Relaxed structures from a DFT study of Ru at the Σ3 (111)[1-10] symmetric tilt grain boundary in fcc Ir

They can include metastable forms and reference structures, such as a clean host or a free molecule. Learned potentials proposed many of the starting structures, and made any amorphous part.

A periodic cell (Ir143Ru), relaxed in r2SCAN with the first 12 atoms held:
144
Lattice="8.1564 -4.7091 0 8.1564 4.7091 0 0 0 26.646" pbc="T T T"
Ir 6.118 -3.532 0
Ir 8.836 -3.532 0
Ir 2.04 -1.177 0
Ir 4.758 -1.177 0
Ir 7.477 -1.177 0
Ir 10.196 -1.177 0
Ir 12.914 -1.177 0
Ir 3.399 1.177 0
Ir 6.117 1.177 0
Ir 8.836 1.177 0
Ir 11.555 1.177 0
Ir 7.477 3.532 0
Ir 7.478 -4.317 2.23
Ir 3.4 -1.963 2.23
Ir 6.119 -1.963 2.23
Ir 8.838 -1.963 2.23
Ir 11.556 -1.963 2.23
Ir 2.04 0.392 2.23
Ir 4.759 0.392 2.23
Ir 7.478 0.392 2.23
Ir 10.197 0.392 2.23
Ir 12.916 0.392 2.23
Ir 6.119 2.746 2.23
Ir 8.837 2.746 2.23
Ir 4.759 -2.747 4.439
Ir 7.477 -2.747 4.439
Ir 10.196 -2.747 4.439
Ir 0.68 -0.393 4.439
Ir 3.4 -0.393 4.44
Ir 6.118 -0.393 4.439
Ir 8.837 -0.392 4.44
Ir 11.556 -0.393 4.439
Ir 14.274 -0.393 4.44
Ir 4.758 1.962 4.439
Ir 7.477 1.962 4.439
Ir 10.196 1.962 4.439
Ir 6.119 -3.533 6.663
Ir 8.838 -3.533 6.664
Ir 2.04 -1.178 6.663
Ir 4.759 -1.178 6.662
Ir 7.478 -1.179 6.663
Ir 10.197 -1.179 6.663
Ir 12.916 -1.178 6.662
Ir 3.399 1.177 6.663
Ir 6.119 1.176 6.663
Ir 8.838 1.176 6.662
Ir 11.556 1.176 6.663
Ir 7.479 3.531 6.663
Ir 7.48 -4.318 8.889
Ir 3.4 -1.963 8.887
Ir 6.118 -1.962 8.883
Ir 8.839 -1.964 8.889
Ir 11.559 -1.963 8.883
Ir 2.041 0.391 8.889
Ir 4.76 0.391 8.887
Ir 7.479 0.39 8.887
Ir 10.198 0.39 8.887
Ir 12.917 0.391 8.887
Ir 6.12 2.746 8.887
Ir 8.838 2.744 8.883
Ir 7.486 -2.752 11.108
Ir 10.19 -2.752 11.107
Ir 4.761 -2.748 11.095
Ir 0.682 -0.385 11.108
Ir 3.399 -0.393 11.096
Ir 6.12 -0.395 11.095
Ir 8.838 -0.394 11.096
Ir 11.556 -0.395 11.095
Ir 14.276 -0.393 11.096
Ir 4.758 1.961 11.095
Ir 7.48 1.962 11.095
Ir 10.196 1.963 11.095
Ir 6.128 -3.533 13.322
Ru 8.839 -3.533 13.322
Ir 2.038 -1.173 13.322
Ir 4.761 -1.179 13.322
Ir 7.483 -1.186 13.322
Ir 10.195 -1.186 13.322
Ir 12.918 -1.179 13.322
Ir 3.394 1.176 13.322
Ir 6.121 1.176 13.322
Ir 8.839 1.175 13.322
Ir 11.558 1.175 13.322
Ir 7.484 3.537 13.322
Ir 7.487 -2.753 15.537
Ir 10.191 -2.753 15.537
Ir 4.762 -2.749 15.549
Ir 0.683 -0.386 15.537
Ir 3.401 -0.394 15.549
Ir 6.121 -0.396 15.55
Ir 8.839 -0.395 15.549
Ir 11.557 -0.396 15.549
Ir 14.277 -0.394 15.549
Ir 4.759 1.961 15.549
Ir 7.481 1.962 15.549
Ir 10.198 1.962 15.55
Ir 7.479 -4.317 17.757
Ir 3.4 -1.963 17.758
Ir 6.117 -1.962 17.763
Ir 8.838 -1.964 17.757
Ir 11.559 -1.962 17.763
Ir 2.04 0.392 17.756
Ir 4.759 0.392 17.758
Ir 7.478 0.391 17.758
Ir 10.197 0.391 17.758
Ir 12.916 0.392 17.758
Ir 6.12 2.746 17.758
Ir 8.838 2.744 17.763
Ir 6.119 -3.533 19.982
Ir 8.838 -3.533 19.981
Ir 2.04 -1.178 19.982
Ir 4.759 -1.178 19.983
Ir 7.479 -1.179 19.982
Ir 10.197 -1.179 19.982
Ir 12.917 -1.178 19.983
Ir 3.399 1.177 19.982
Ir 6.119 1.176 19.982
Ir 8.838 1.176 19.983
Ir 11.556 1.177 19.982
Ir 7.478 3.531 19.982
Ir 4.759 -2.748 22.206
Ir 7.478 -2.748 22.206
Ir 10.197 -2.748 22.206
Ir 0.681 -0.393 22.206
Ir 3.401 -0.394 22.206
Ir 6.119 -0.393 22.206
Ir 8.838 -0.392 22.206
Ir 11.556 -0.393 22.206
Ir 14.274 -0.394 22.206
Ir 4.759 1.961 22.206
Ir 7.478 1.961 22.206
Ir 10.197 1.961 22.206
Ir 7.477 -4.317 24.416
Ir 3.399 -1.962 24.416
Ir 6.118 -1.962 24.416
Ir 8.836 -1.962 24.416
Ir 11.555 -1.962 24.416
Ir 2.039 0.392 24.415
Ir 4.758 0.392 24.416
Ir 7.477 0.392 24.416
Ir 10.196 0.392 24.416
Ir 12.915 0.393 24.416
Ir 6.118 2.747 24.416
Ir 8.836 2.747 24.416

A periodic cell (Ir143Ru), relaxed in r2SCAN with the first 12 atoms held:
144
Lattice="8.1564 -4.7091 0 8.1564 4.7091 0 0 0 26.646" pbc="T T T"
Ir 6.118 -3.532 0
Ir 8.836 -3.532 0
Ir 2.04 -1.177 0
Ir 4.758 -1.177 0
Ir 7.477 -1.177 0
Ir 10.196 -1.177 0
Ir 12.914 -1.177 0
Ir 3.399 1.177 0
Ir 6.117 1.177 0
Ir 8.836 1.177 0
Ir 11.555 1.177 0
Ir 7.477 3.532 0
Ir 7.478 -4.318 2.23
Ir 3.4 -1.963 2.23
Ir 6.119 -1.963 2.23
Ir 8.838 -1.963 2.23
Ir 11.556 -1.963 2.23
Ir 2.041 0.392 2.23
Ir 4.76 0.391 2.231
Ir 7.478 0.392 2.23
Ir 10.197 0.392 2.23
Ir 12.916 0.392 2.23
Ir 6.119 2.746 2.23
Ir 8.838 2.746 2.229
Ir 4.759 -2.747 4.439
Ir 7.478 -2.747 4.439
Ir 10.196 -2.747 4.44
Ir 0.681 -0.393 4.438
Ir 3.399 -0.393 4.439
Ir 6.118 -0.393 4.438
Ir 8.837 -0.393 4.439
Ir 11.556 -0.393 4.438
Ir 14.275 -0.393 4.438
Ir 4.758 1.962 4.439
Ir 7.478 1.962 4.439
Ir 10.196 1.962 4.438
Ir 6.12 -3.533 6.663
Ir 8.839 -3.532 6.665
Ir 4.759 -1.178 6.663
Ir 7.477 -1.177 6.658
Ir 10.198 -1.18 6.665
Ir 12.918 -1.177 6.658
Ir 3.4 1.177 6.664
Ir 6.119 1.177 6.663
Ir 8.838 1.175 6.663
Ir 11.557 1.175 6.663
Ir 7.479 3.531 6.663
Ir 10.197 3.528 6.658
Ir 7.48 -4.318 8.887
Ir 3.401 -1.963 8.886
Ir 6.121 -1.964 8.886
Ir 8.845 -1.967 8.895
Ir 11.552 -1.967 8.894
Ir 2.042 0.398 8.894
Ir 4.76 0.391 8.887
Ir 7.48 0.39 8.886
Ir 10.198 0.39 8.887
Ir 12.917 0.39 8.886
Ir 6.119 2.746 8.886
Ir 8.84 2.747 8.886
Ir 4.76 -2.749 11.093
Ir 7.492 -2.748 11.093
Ru 10.198 -2.748 11.098
Ir 0.689 -0.383 11.093
Ir 3.394 -0.383 11.093
Ir 6.12 -0.394 11.093
Ir 8.845 -0.405 11.093
Ir 11.551 -0.405 11.093
Ir 14.276 -0.394 11.092
Ir 4.747 1.961 11.093
Ir 7.479 1.961 11.093
Ir 10.198 1.961 11.092
Ir 6.121 -3.534 13.32
Ir 8.841 -3.533 13.313
Ir 2.043 -1.179 13.32
Ir 4.761 -1.179 13.32
Ir 7.481 -1.18 13.32
Ir 10.199 -1.181 13.313
Ir 12.918 -1.179 13.32
Ir 3.401 1.176 13.312
Ir 6.121 1.175 13.32
Ir 8.84 1.175 13.32
Ir 11.558 1.175 13.32
Ir 7.481 3.53 13.32
Ir 4.761 -2.749 15.55
Ir 7.481 -2.748 15.55
Ir 10.199 -2.749 15.546
Ir 0.684 -0.394 15.55
Ir 3.401 -0.394 15.55
Ir 6.12 -0.394 15.55
Ir 8.839 -0.395 15.55
Ir 11.559 -0.395 15.55
Ir 14.278 -0.394 15.55
Ir 4.761 1.961 15.549
Ir 7.48 1.96 15.55
Ir 10.199 1.959 15.55
Ir 7.479 -4.317 17.759
Ir 3.4 -1.963 17.759
Ir 6.119 -1.963 17.759
Ir 8.838 -1.963 17.759
Ir 11.557 -1.963 17.758
Ir 2.041 0.392 17.758
Ir 4.759 0.392 17.759
Ir 7.478 0.391 17.759
Ir 10.198 0.391 17.759
Ir 12.916 0.391 17.759
Ir 6.119 2.746 17.759
Ir 8.838 2.746 17.759
Ir 6.119 -3.533 19.983
Ir 8.838 -3.533 19.983
Ir 2.041 -1.178 19.983
Ir 4.76 -1.178 19.983
Ir 7.479 -1.178 19.983
Ir 10.197 -1.178 19.983
Ir 12.916 -1.178 19.983
Ir 3.4 1.176 19.983
Ir 6.119 1.176 19.983
Ir 8.838 1.176 19.983
Ir 11.557 1.177 19.983
Ir 7.478 3.531 19.983
Ir 4.76 -2.748 22.207
Ir 7.479 -2.748 22.206
Ir 10.197 -2.748 22.206
Ir 0.681 -0.393 22.206
Ir 3.4 -0.394 22.206
Ir 6.119 -0.393 22.206
Ir 8.838 -0.393 22.206
Ir 11.557 -0.393 22.206
Ir 14.275 -0.393 22.206
Ir 4.76 1.961 22.206
Ir 7.479 1.961 22.207
Ir 10.197 1.961 22.206
Ir 7.477 -4.317 24.416
Ir 3.399 -1.962 24.416
Ir 6.118 -1.962 24.416
Ir 8.836 -1.962 24.416
Ir 11.555 -1.962 24.416
Ir 2.039 0.392 24.416
Ir 4.758 0.392 24.416
Ir 7.477 0.392 24.416
Ir 10.196 0.392 24.416
Ir 12.915 0.392 24.416
Ir 6.118 2.747 24.416
Ir 8.836 2.747 24.416

A slab (Ir143Ru), relaxed in r2SCAN with the first 12 atoms held:
144
Lattice="8.1564 -4.7091 0 8.1564 4.7091 0 0 0 37.32" pbc="T T F"
Ir 6.118 -3.532 19.77
Ir 8.836 -3.532 19.77
Ir 2.04 -1.178 19.77
Ir 4.759 -1.178 19.77
Ir 7.477 -1.178 19.77
Ir 10.196 -1.178 19.77
Ir 12.915 -1.178 19.77
Ir 3.399 1.177 19.77
Ir 6.118 1.177 19.77
Ir 8.837 1.177 19.77
Ir 11.556 1.177 19.77
Ir 7.477 3.531 19.77
Ir 6.117 -3.532 6.503
Ir 8.835 -3.532 6.503
Ir 2.038 -1.177 6.503
Ir 4.757 -1.177 6.503
Ir 7.476 -1.177 6.503
Ir 10.195 -1.177 6.503
Ir 12.914 -1.177 6.503
Ir 3.398 1.177 6.503
Ir 6.117 1.177 6.503
Ir 8.835 1.177 6.503
Ir 11.554 1.177 6.503
Ir 7.476 3.532 6.503
Ir 4.757 -2.747 8.673
Ir 7.476 -2.747 8.673
Ir 10.194 -2.747 8.673
Ir 0.679 -0.392 8.673
Ir 3.397 -0.392 8.673
Ir 6.116 -0.392 8.673
Ir 8.835 -0.392 8.673
Ir 11.554 -0.392 8.673
Ir 14.273 -0.392 8.673
Ir 4.757 1.962 8.673
Ir 7.476 1.962 8.673
Ir 10.194 1.962 8.673
Ir 7.476 -4.317 10.88
Ir 3.398 -1.962 10.88
Ir 6.117 -1.962 10.88
Ir 8.836 -1.962 10.88
Ir 11.555 -1.962 10.88
Ir 2.039 0.392 10.88
Ir 4.758 0.392 10.88
Ir 7.476 0.392 10.88
Ir 10.195 0.392 10.88
Ir 12.914 0.392 10.88
Ir 6.117 2.747 10.88
Ir 8.836 2.747 10.88
Ir 6.118 -3.532 13.109
Ir 8.836 -3.532 13.109
Ir 2.039 -1.178 13.109
Ir 4.758 -1.178 13.109
Ir 7.477 -1.178 13.109
Ir 10.196 -1.178 13.109
Ir 12.915 -1.178 13.109
Ir 3.399 1.177 13.109
Ir 6.118 1.177 13.109
Ir 8.836 1.177 13.109
Ir 11.555 1.177 13.109
Ir 7.477 3.531 13.109
Ir 4.757 -2.747 15.332
Ir 7.476 -2.747 15.332
Ir 10.195 -2.747 15.332
Ir 0.679 -0.392 15.332
Ir 3.398 -0.392 15.332
Ir 6.117 -0.392 15.332
Ir 8.835 -0.392 15.332
Ir 11.554 -0.392 15.332
Ir 14.273 -0.392 15.332
Ir 4.757 1.962 15.332
Ir 7.476 1.962 15.332
Ir 10.195 1.962 15.332
Ir 7.476 -4.317 17.542
Ir 3.398 -1.962 17.542
Ir 6.117 -1.962 17.542
Ir 8.835 -1.962 17.542
Ir 11.555 -1.962 17.542
Ir 2.039 0.392 17.542
Ir 4.758 0.393 17.542
Ir 7.476 0.393 17.542
Ir 10.195 0.392 17.542
Ir 12.914 0.392 17.542
Ir 6.117 2.747 17.542
Ir 8.836 2.747 17.542
Ir 7.476 -4.316 22.001
Ir 3.397 -1.961 22.001
Ir 6.115 -1.961 22.002
Ir 8.835 -1.961 22.001
Ir 11.553 -1.961 22.001
Ir 2.038 0.393 22.003
Ir 4.756 0.393 22.001
Ir 7.475 0.393 22.002
Ir 10.194 0.393 22.001
Ir 12.913 0.393 22.002
Ir 6.116 2.748 22.002
Ir 8.834 2.749 22.001
Ir 4.757 -2.746 24.212
Ir 7.473 -2.745 24.207
Ir 10.195 -2.747 24.213
Ir 0.68 -0.391 24.213
Ir 3.397 -0.391 24.213
Ir 6.116 -0.392 24.212
Ir 8.836 -0.392 24.212
Ir 11.554 -0.392 24.212
Ir 14.273 -0.392 24.212
Ir 4.76 1.964 24.206
Ir 7.476 1.963 24.212
Ir 10.195 1.96 24.206
Ir 6.12 -3.532 26.442
Ir 8.844 -3.536 26.449
Ir 2.04 -1.169 26.449
Ir 4.758 -1.177 26.443
Ir 7.478 -1.179 26.442
Ir 10.197 -1.179 26.442
Ir 12.915 -1.179 26.442
Ir 3.393 1.173 26.449
Ir 6.117 1.177 26.442
Ir 8.838 1.178 26.442
Ir 11.555 1.178 26.442
Ir 7.479 3.532 26.442
Ir 7.489 -4.317 28.647
Ir 3.392 -1.951 28.647
Ir 6.117 -1.962 28.647
Ir 8.843 -1.972 28.647
Ir 11.549 -1.972 28.647
Ir 4.745 0.393 28.647
Ir 7.477 0.394 28.643
Ir 10.195 0.393 28.646
Ir 12.914 0.392 28.643
Ir 6.117 2.748 28.646
Ir 8.842 2.758 28.647
Ru 2.039 0.393 28.66
Ir 10.195 -2.758 30.811
Ir 4.761 -2.748 30.814
Ir 7.477 -2.747 30.816
Ir 0.689 -0.386 30.811
Ir 3.389 -0.387 30.811
Ir 6.12 -0.394 30.814
Ir 8.838 -0.389 30.814
Ir 11.554 -0.389 30.814
Ir 14.272 -0.395 30.814
Ir 4.758 1.963 30.817
Ir 7.474 1.962 30.814
Ir 10.196 1.962 30.817

A slab (Ir143Ru), relaxed in r2SCAN with the first 12 atoms held:
144
Lattice="8.1564 -4.7091 0 8.1564 4.7091 0 0 0 37.32" pbc="T T F"
Ir 6.118 -3.532 19.77
Ir 8.836 -3.532 19.77
Ir 2.04 -1.178 19.77
Ir 4.759 -1.178 19.77
Ir 7.477 -1.178 19.77
Ir 10.196 -1.178 19.77
Ir 12.915 -1.178 19.77
Ir 3.399 1.177 19.77
Ir 6.118 1.177 19.77
Ir 8.837 1.177 19.77
Ir 11.556 1.177 19.77
Ir 7.477 3.531 19.77
Ir 6.12 -3.534 6.505
Ru 8.836 -3.532 6.526
Ir 2.038 -1.174 6.505
Ir 4.759 -1.178 6.502
Ir 7.479 -1.179 6.505
Ir 10.191 -1.178 6.505
Ir 12.912 -1.178 6.502
Ir 3.394 1.176 6.505
Ir 6.117 1.177 6.502
Ir 8.835 1.18 6.502
Ir 11.554 1.177 6.502
Ir 7.475 3.535 6.505
Ir 7.482 -2.75 8.652
Ir 10.188 -2.75 8.652
Ir 4.758 -2.746 8.677
Ir 0.679 -0.385 8.652
Ir 3.399 -0.393 8.67
Ir 6.116 -0.393 8.677
Ir 8.836 -0.392 8.67
Ir 11.555 -0.393 8.677
Ir 14.273 -0.393 8.67
Ir 4.756 1.963 8.677
Ir 7.477 1.962 8.677
Ir 10.194 1.962 8.677
Ir 7.478 -4.316 10.875
Ir 3.397 -1.961 10.88
Ir 6.115 -1.961 10.886
Ir 8.836 -1.964 10.875
Ir 11.558 -1.961 10.886
Ir 2.038 0.393 10.875
Ir 4.757 0.393 10.88
Ir 7.477 0.391 10.88
Ir 10.195 0.391 10.88
Ir 12.916 0.393 10.88
Ir 6.119 2.748 10.88
Ir 8.836 2.744 10.886
Ir 6.119 -3.532 13.107
Ir 8.837 -3.532 13.105
Ir 2.039 -1.177 13.107
Ir 4.757 -1.177 13.111
Ir 7.478 -1.179 13.107
Ir 10.196 -1.179 13.107
Ir 12.917 -1.177 13.111
Ir 3.398 1.177 13.107
Ir 6.118 1.177 13.109
Ir 8.837 1.175 13.111
Ir 11.556 1.177 13.109
Ir 7.478 3.532 13.107
Ir 4.758 -2.747 15.332
Ir 7.477 -2.747 15.332
Ir 10.195 -2.747 15.332
Ir 0.679 -0.392 15.332
Ir 3.399 -0.393 15.331
Ir 6.117 -0.393 15.332
Ir 8.836 -0.391 15.331
Ir 11.554 -0.393 15.332
Ir 14.272 -0.393 15.331
Ir 4.757 1.962 15.332
Ir 7.476 1.963 15.332
Ir 10.195 1.963 15.332
Ir 7.476 -4.317 17.541
Ir 3.398 -1.962 17.542
Ir 6.117 -1.962 17.542
Ir 8.836 -1.962 17.541
Ir 11.555 -1.962 17.542
Ir 2.039 0.392 17.541
Ir 4.758 0.393 17.542
Ir 7.476 0.392 17.542
Ir 10.195 0.392 17.542
Ir 12.914 0.392 17.542
Ir 6.117 2.747 17.542
Ir 8.836 2.747 17.542
Ir 7.474 -4.315 22.002
Ir 3.396 -1.961 22.002
Ir 6.115 -1.961 22.002
Ir 8.834 -1.961 22.002
Ir 11.553 -1.961 22.002
Ir 2.037 0.394 22.002
Ir 4.755 0.394 22.002
Ir 7.474 0.394 22.002
Ir 10.193 0.394 22.002
Ir 12.912 0.394 22.002
Ir 6.115 2.748 22.002
Ir 8.834 2.748 22.002
Ir 4.756 -2.746 24.211
Ir 7.475 -2.746 24.211
Ir 10.194 -2.746 24.211
Ir 0.678 -0.391 24.211
Ir 3.396 -0.391 24.211
Ir 6.115 -0.391 24.211
Ir 8.834 -0.392 24.211
Ir 11.553 -0.391 24.211
Ir 14.272 -0.391 24.211
Ir 4.756 1.963 24.211
Ir 7.475 1.963 24.211
Ir 10.194 1.963 24.211
Ir 6.117 -3.532 26.442
Ir 8.836 -3.532 26.442
Ir 2.039 -1.177 26.442
Ir 4.758 -1.177 26.442
Ir 7.476 -1.177 26.442
Ir 10.195 -1.177 26.442
Ir 12.914 -1.177 26.442
Ir 3.398 1.177 26.442
Ir 6.117 1.177 26.442
Ir 8.836 1.177 26.442
Ir 11.555 1.177 26.442
Ir 7.476 3.532 26.442
Ir 7.475 -4.316 28.649
Ir 3.397 -1.961 28.649
Ir 6.115 -1.961 28.649
Ir 8.834 -1.961 28.649
Ir 11.553 -1.961 28.649
Ir 2.037 0.393 28.649
Ir 4.756 0.393 28.649
Ir 7.475 0.393 28.649
Ir 10.194 0.393 28.649
Ir 12.913 0.393 28.649
Ir 6.116 2.748 28.649
Ir 8.834 2.748 28.649
Ir 4.757 -2.746 30.82
Ir 7.475 -2.746 30.82
Ir 10.194 -2.746 30.82
Ir 0.678 -0.392 30.82
Ir 3.397 -0.392 30.82
Ir 6.116 -0.392 30.82
Ir 8.835 -0.392 30.82
Ir 11.553 -0.392 30.82
Ir 14.272 -0.392 30.82
Ir 4.756 1.963 30.82
Ir 7.475 1.963 30.82
Ir 10.194 1.963 30.82
